- wurtzite GaN (space group P63mc), Pt on Ga's site, charge +1, spin 1, about Cs symmetry, nucleus: Ga with 4 N at 1.93 to 1.99 Å, 3.24 Å from the atom with the most spin, mean of 2 alike: DD-PBE0 on HSE06 geometries (remark: the ground state is unsure; the isotropic part lacks core polarization) isotropic hyperfine parameter a(⁶⁹Ga) 12.6 MHz, b(⁶⁹Ga) (axial hf term, A∥ = a + 2b) 2.06 MHz
- zinc blende GaP (space group F4̄3m, no. 216), Si_Ga–V_P pair, charge -1, spin 1/2, about C1 symmetry, nucleus: Ga with 4 P at 2.36 to 2.37 Å, 3.99 Å from the atom with the most spin: PBEsol on HSE06 geometries (remark: a lower, rearranged state exists; the isotropic part lacks core polarization) isotropic hyperfine parameter a(⁶⁹Ga) 130 MHz, b(⁶⁹Ga) (axial hf term, A∥ = a + 2b) 5.82 MHz
- β-Ga₂O₃ (space group C2/m, no. 12), gallium-site vanadium, charge +1, spin 1/2, on the Ga site with 6 O at a mean 2.00 Å, about Cs symmetry, nucleus: Ga with 6 O at 1.93 to 2.08 Å, 3.07 Å from the atom with the most spin, mean of 2 alike: PBEsol on HSE06 geometries (remark: the isotropic part lacks core polarization) isotropic hyperfine parameter a(⁶⁹Ga) 146 MHz, b(⁶⁹Ga) (axial hf term, A∥ = a + 2b) 2.51 MHz